1. 1T-VTe2 (space group P-3m1, #164), freestanding sheet, 2-layer-thick film: PBE+D3(BJ) magnetic moment 0.21 μ_B/atom
2. Mn2BiSbSe4I2 (space group Cm): PBEsol magnetic moment 1.00 μ_B/atom
3. Fe2PtCo (space group Pmmm, #47), (110) facet, 8.5 Å thick: rSCAN magnetic moment 2.07 μ_B/atom
4. CoPdGe (space group P4/nmm, #129), (100) facet, 5.4 Å thick: PBEsol magnetic moment 0.30 μ_B/atom
5. CoNi4Al3Si2 (space group Amm2, #38): SCAN magnetic moment 0.08 μ_B/atom
6. Ni (space group Fm-3m, #225), (001) facet, 6.9 Å thick: PW91 magnetic moment 0.66 μ_B/atom
7. NiAs, (11-20) surface slab, ca. 7 Å thick, outermost nickel exchanged for manganese: PBE magnetic moment 0.59 μ_B/atom
8. VF2 (space group P42/mnm), (001) surface, 8.2 Å film: PBE+U magnetic moment 1.00 μ_B/atom
9. TiNb2MnP2 (space group Pmn21, #31): PBE magnetic moment 0.33 μ_B/atom
10. Co3Pd (space group Imm2, #44), (100) facet, 7.7 Å thick: PBE magnetic moment 1.46 μ_B/atom
11. MnCu (space group R-3m), (11-20) surface, 7.7 Å film: PBE (remark: not the ground state) magnetic moment 1.74 μ_B/atom
12. Ir5CoAl6 (space group Cmmm, #65): r2SCAN magnetic moment 0.06 μ_B/atom
13. L12 Pt3Fe, (111) facet, 4.5 Å thick: PBEsol (remark: not the ground state) magnetic moment 1.02 μ_B/atom
14. Fe4Co (space group I4/m, #87), (110) facet, 9.0 Å thick: PBE magnetic moment 2.51 μ_B/atom
15. α-TiCl3 (space group R-3, #148), freestanding sheet, number of layers: 1: LDA magnetic moment 0.25 μ_B/atom
16. MoPtS3Se (space group Pm, #6), freestanding sheet, 2-layer-thick film: rVV10 magnetic moment 0.00 μ_B/atom
17. CuCrSe2 (space group R3m, #160), (11-20) facet, 7.3 Å thick: PBE magnetic moment 0.75 μ_B/atom
18. Cr2TiS4 (space group C2/m): AM05 magnetic moment 0.84 μ_B/atom
19. hcp Co (space group P63/mmc): PBEsol magnetic moment 1.61 μ_B/atom [measured: saturation moment per atom = 1.7 μB (0 K)]
20. α-Fe, (111) facet, 4.1 Å thick: PBEsol magnetic moment 2.76 μ_B/atom
21. FeCoPtNi9 (space group P3m1, #156): LAK magnetic moment 1.05 μ_B/atom
22. Hf2CrN3 (space group P-3m1, #164), (10-10) facet, 5.5 Å thick: RPBE magnetic moment 0.16 μ_B/atom
23. AlB2-type DyGa2, (11-20) facet, 4.3 Å thick: PBE magnetic moment 1.53 μ_B/atom
24. GeCo (space group Pm-3m, #221), (110) facet, 10.4 Å thick: LDA magnetic moment 0.21 μ_B/atom
25. NiO, (001) surface slab, ca. 10 Å thick, outermost nickel exchanged for copper: PBEsol magnetic moment 0.26 μ_B/atom
26. NiFe, (110) surface slab, roughly 9 Å in thickness, a {100} face of the cubic parent, outermost iron substituted with manganese: LDA magnetic moment 1.73 μ_B/atom
27. L12 Fe3Pd (space group Pm-3m, #221), (111) facet, 4.3 Å thick: revPBE magnetic moment 2.24 μ_B/atom
28. CoCuAl (space group F-43m, #216), (110) facet, 7.7 Å thick: PBE magnetic moment 0.48 μ_B/atom
29. CdI2-type CoO2, freestanding sheet, number of layers: 1: rev-vdW-DF2 magnetic moment 0.33 μ_B/atom
30. L12 Fe3Ge, (111) facet, 8.4 Å thick: LDA magnetic moment 1.75 μ_B/atom
31. PtNi3 (space group C2/c), (001) surface, 5.5 Å film: PBE magnetic moment 0.66 μ_B/atom
32. tavorite FeSO4F (space group C2/c, #15): PBEsol (remark: not the ground state) magnetic moment 0.71 μ_B/atom